First-principles data

When BNbO₄ (space group F4̄3m) is calculated with DFT-PBEsol (remark: doubtful), the electron effective mass is 2.59 m₀. We ran DFT-r2SCAN on RbK₃Zn₂Se₄ (space group Cm) and found that its electron effective mass is 0.26 m₀. When Li2PbBr4 (space group C2/m) is calculated with LAK, the electron effective mass is 0.51 m₀. We ran DFT-r2SCAN on Cs₂ScBiTe₄ (space group P2/m) and found that its electron effective mass is 0.73 m₀. We ran LMBJ on CaPtAs₂O₈ (space group C2/m) (remark: doubtful) and found that its electron effective mass is 1.86 m₀. When NaLaBi₂O₆ (space group R3) is calculated with DFT-r2SCAN, the electron effective mass is 0.49 m₀. When CsLiOsO4 (space group I-4) is calculated with SCAN+rVV10 (remark: doubtful), the electron effective mass is 9.30 m₀. When MgHgF₄ (space group P4/mmm) is calculated with BLYP, the electron effective mass is 0.43 m₀. When Al₄Te₄BrClI₂ (space group P1) is calculated with r²SCAN+D3(BJ), the electron effective mass is 0.37 m₀. We ran DFT-r2SCAN on ZnSn₃O₄ (space group Pmm2) and found that its electron effective mass is 0.46 m₀. We ran rVV10 on ThOHF (space group R3̄m) and found that its electron effective mass is 5.36 m₀. When InGa₅ScP₇ (space group R3m) is calculated with DFT-r2SCAN (remark: doubtful), the electron effective mass is 3.64 m₀. When GeBiO₂I (space group I4mm) is calculated with AM05, the electron effective mass is 0.29 m₀. When K₂SCl₄I₂ (space group I4/m) is calculated with DFT-PBEsol, the electron effective mass is 0.39 m₀. When BaMgO2 (space group Pnma) is calculated with EV93, the electron effective mass is 0.59 m₀. We ran mTASK on Rb₂KInI₃Br (space group Pm) (remark: doubtful) and found that its electron effective mass is 0.86 m₀. When In4GaAlP2As4 (space group P1) is calculated with DFT (LDA), the electron effective mass is 0.04 m₀. When CaMg₂Se₂S (space group Imm2) is calculated with DFT-PBEsol (remark: doubtful), the electron effective mass is 0.19 m₀. We ran DFT (LDA) on CsZnAgSe₂ (space group Cmme) and found that its electron effective mass is 0.23 m₀. We ran DFT-r2SCAN on HgAlSI (space group P3m1) and found that its electron effective mass is 0.27 m₀. We ran DFT (LDA) on K₂NaSc₃Se₆ (space group Cm) (remark: doubtful) and found that its electron effective mass is 0.80 m₀. When Cu₂ZnBr₄ (space group P4̄2m) is calculated with HISS, the electron effective mass is 0.28 m₀. When Mg₃BeN₂O (space group P4/mmm) is calculated with DFT-PBEsol, the electron effective mass is 0.24 m₀. We ran DFT (LDA) on Mg₅S₄Se (space group I4/mmm) (remark: doubtful) and found that its electron effective mass is 0.33 m₀.